Formula, Symmetry, Case, Theory, ¹⁷O nuclear quadrupole coupling e²Qq/h [MHz], Voronoi atomic spin population ρ [electrons]
β-Ga2O3, C2/m, "Fe on Ga's site next to Li on Ga's site, charge +1, spin 3, on the Ga site with 4 O at a mean 1.84 Å and the Ga site with 6 O at a mean 2.00 Å, about C1 symmetry, nucleus: O with 1 Fe at 1.71 Å, 1 Li at 1.96 Å and 1 Ga at 2.04 Å, 1.71 Å from the atom with the most spin", r2SCAN on HSE06 geometries, -5.61, 0.198